Task: estimate the PET-OMat-S (machine-learned potential) result for tetragonal Hf$_2$IrSi$_2$ [P4/mbm, No. 127] (under +4.5% shear between [100] and [001]).
Answer: energy relative to the unstrained cell 11.48 meV/atom and shear stress 4.999 GPa

Task: estimate the PET-OMAD-S (machine-learned potential) result for C15 TiCr$_2$ (+2.4% strain along the [111] axis, no transverse cell relaxation).
Answer: energy relative to the unstrained cell 5.794 meV/atom and uniaxial stress, positive in tension 5.915 GPa

Task: estimate the PET-OMat-S (machine-learned potential) result for orthorhombic Gd$_3$RuO$_7$ [Cmcm, No. 63] ((010) biaxial strain, ε = -2.25%).
Answer: energy relative to the unstrained cell 13.84 meV/atom and mean in-plane stress, positive in tension -7.509 GPa

Q: What does MS1 give for rhombohedral AuSbO$_2$ [R$\bar{3}$m, No. 166] ((0001) biaxial strain, ε = -1%)?
A: The energy relative to the unstrained cell is 1.208 meV/atom and the mean in-plane stress, positive in tension is -0.979 GPa.

Task: estimate the vdW-DF2 result for rhombohedral ordered Na$_{0.25}$Li$_{0.75}$AuBr$_2$ [R$\bar{3}$m, No. 166] (ε$_{biax}$ = +2.4% in the (0001) plane, all other strains zero).
Answer: energy relative to the unstrained cell 3.580 meV/atom and mean in-plane stress, positive in tension 0.736 GPa

Q: What does CHGNet 0.3.0 (machine-learned potential) give for monoclinic Mn$_5$B$_2$ [C2/c, No. 15] (uniaxial strain ε = +3% along [010])?
A: The energy relative to the unstrained cell is 3.417 meV/atom and the uniaxial stress, positive in tension is 3.760 GPa.

Q: What does PET-MAD-S 1.6 (machine-learned potential) give for hexagonal dilithium peroxide [P6$_3$/mmc, No. 194] ((10$\bar{1}$0) biaxial strain, ε = -1.5%)?
A: The energy relative to the unstrained cell is 2.224 meV/atom and the mean in-plane stress, positive in tension is -3.120 GPa.

Task: estimate the SevenNet-0 (machine-learned potential) result for YZrTiNi9 [R3m] (+1% biaxial strain in the (0001) plane).
Answer: energy relative to the unstrained cell 2.134 meV/atom and mean in-plane stress, positive in tension 2.508 GPa

Task: estimate the rev-vdW-DF2 result for triclinic C$_{28}$H$_{14}$Cl$_2$N$_4$ [P$\bar{1}$, No. 2] ((001) biaxial strain, ε = +1.5%).
Answer: energy relative to the unstrained cell 0.223 meV/atom and mean in-plane stress, positive in tension 0.235 GPa

Q: What does GGA-PBEsol give for monoclinic SiO$_2$ (silicon(IV) oxide) [P2$_1$/c, No. 14] (ε$_{biax}$ = -3% in the (001) plane, all other strains zero)?
A: The energy relative to the unstrained cell is 5.445 meV/atom and the mean in-plane stress, positive in tension is -1.859 GPa.

Q: What does SevenNet-l3i5 (machine-learned potential) give for orthorhombic MnCoNi$_6$ [Pmm2, No. 25] (uniaxial strain ε = -0.75% along [001])?
A: The energy relative to the unstrained cell is 0.449 meV/atom and the uniaxial stress, positive in tension is -1.763 GPa.

Task: estimate the r²SCAN result for cubic perovskite caesium lead chloride ((001) biaxial strain, ε = +1%).
Answer: energy relative to the unstrained cell 1.089 meV/atom and mean in-plane stress, positive in tension 0.603 GPa